DFT results

Pd2MgCa2 in Immm, No. 71 was studied in DFT-PBEsol (remark: not checked against measurements), where its ballistic conductance per area (across the (001) plane) equals 0.426 ×10¹⁵ S/m², its ballistic conductance per area (across the (100) plane) equals 0.538 ×10¹⁵ S/m², its ballistic conductance per area (across the (010) plane) equals 0.529 ×10¹⁵ S/m², its ballistic conductance per area (across the (110) plane) equals 0.553 ×10¹⁵ S/m², its ballistic conductance per area (across the (101) plane) equals 0.548 ×10¹⁵ S/m² and its ballistic conductance per area (across the (011) plane) equals 0.523 ×10¹⁵ S/m². InAs:Mg (F-43m, N_Mg = 2.8×10²⁰ cm⁻³, 1.56% of In sites) (periodic array of neutral dopants, at the undoped r2SCAN+rVV10 lattice, no spin-orbit coupling) was studied in LAK on r²SCAN geometries (remark: the same calculation in HSE06 missed its lab check), where its computed change in the band gap (undoped host with as many holes in jellium) equals 0.002 eV, its rise of the absorption edge (undoped host with as many holes in jellium) equals 0.242 eV, its optical effective mass (undoped host with as many holes in jellium) equals 0.484 m_e and its unscreened plasma energy (undoped host with as many holes in jellium) equals 0.890 eV. an unsupported (010) thin film of brookite-phase TiO2 with 2 cation layers (indexed on a 9.2 × 5.4 × 5.1 Å cell, bare) was studied in HSE06 on r²SCAN+rVV10 geometries (remark: not checked against measurements; these methods wrongly put other TiO2 phases below rutile), where its energy of the crystal that it was cut from relative to the bulk rutile (P42/mnm) phase equals -41.7 meV per cation. gaseous SeO2F (name: fluorodioxoselenium) was studied in ωB97X-D3(BJ), where its Se-O distance (center to ligand) equals 1.606 Å, its Se-F distance equals 1.731 Å, its F-Se-O angle equals 104 degrees and its O-Se-O angle equals 119 degrees. Within PBEsol ΔSCF on HSE06 geometries, an Al atom (bonded to 5 O at 1.74 to 2.13 Å; 3.5 Å from the defect's centre; 5.2 Å into the amorphous Al2O3 from the interface) at an O vacancy (charge +2; 5.8 Å into the amorphous Al2O3 from the interface) in a stack of Al2O3/In0.5Ga0.5As(001) stack (cation-terminated substrate) (remark: atoms' shifts narrowly missed their lab check; one small model of the interface; the alloy is an ordered stand-in; atoms move off their sites; the frozen core made Al's shifts 12% off in test molecules) is found to have a core-level Al 2p binding-energy shift (relative to the mean line inside the amorphous Al2O3 without the defect) of 0.41 eV, an initial-state part of the Al 2p shift (relative to the mean line inside the amorphous Al2O3 without the defect) of 0.43 eV and a final-state (screening) part of the Al 2p shift (relative to the mean line inside the amorphous Al2O3 without the defect) of -0.02 eV. Within r²SCAN-D4//PBE0-D3(BJ), gaseous NiCl2(cod) (cod: 1,5-cyclooctadiene) (remark: a ground state's spin is unsure) is found to have an energy of the singlet relative to the triplet of 11.1 kJ/mol. CF3I adsorbed on the hydroxylated α-Al2O3 (0001) surface (15.3 bridging OH nm⁻²) (coverage 0.73 per nm², intact) was studied in rev-vdW-DF2//r²SCAN+rVV10 (remark: not checked against measurements), where its adsorption energy (negative if bound) equals -0.53 eV. Within r²SCAN+rVV10, one niobium atom on an unsupported 1H-phase WS2 monolayer with one sulfur vacancy on the upper side (at the transition state for passing through) is found to have a height above the sheet's mid-plane of -1.48 Å, a Bader charge of Nb of 1.23 e, a Hirshfeld moment of Nb of 0.04 μB, a net spin moment of 1 μB, a shortest Nb-S distance of 2.29 Å and a shortest Nb-W distance of 2.51 Å.